First-principles data

crystal; symmetry; case; experiment; theory; remark; result
SrRuGa; -; (101) film, about 8 Å thick (on the ordered crystal's own axes), with Sn for the outermost Ga; -; HISS; doubtful: this k-mesh is coarse for a metal; vacuum work function 4.0 eV
CaZnSi (11-20) surface; P63/mmc; 10.4 Å slab; -; r²SCAN+rVV10; -; surface energy σ 1.4 J m⁻²
Sc4TeSe3; Pmmm; neutral Se vacancy (site 1 of 2), 32-atom cell; -; GGA-PBEsol; -; near-Fermi-level density of states (DOS, window half-width ≈ 0.4 eV) 0.664 states/eV per atom
LaMn2GeSi; I4mm; -; -; r²SCAN; doubtful; formation energy per atom -0.6 eV/atom
alpha-cristobalite germanium(IV) oxide; -; Pt_Ge, site fraction 1/8; undoped GeO2 (rutile, P42/mnm): band gap 4.68 eV; GW (G0W0 from r²SCAN); doubtful; calculated largest spacing between adjacent energy levels near the Fermi level 2.606 eV
Sc8Hf2Zr; P-1; -; -; PET-OMat-S (machine-learned potential); -; "G_VRH 22.44 GPa; E_Hill 59.79 GPa; polycrystalline Poisson's ratio ν (Hill average) 0.332; polycrystalline longitudinal sound velocity 4.184 km s⁻¹; transverse acoustic velocity vT in polycrystalline form 2.096 km s⁻¹; Debye temperature from elastic constants 243.1 K"
CaTiF6 (calcium fluorotitanate); R-3m; -; -; HSE; -; "cell parameter a 7.004 Å; lattice constant c 6.950 Å; density ρ 3.407 g/cm^3; average nearest-neighbor distance 1.947 Å; mean nearest-neighbour (NN) distance of calcium for a coordination number of 12 2.670 Å"
Sr3In4Al2 (010) surface; C2/m; 7.3 Å slab; -; HSE; -; vacuum work function 3.5 eV